Computed values

Compound; Space group; Theory; Density of states at the Fermi level [states/eV per atom]; Spin polarisation near the Fermi level [%]; Largest spin moment on one atom [μB]
Y2MnCoPb2; P-4m2; r2SCAN; 0.771; -50.43; 3.816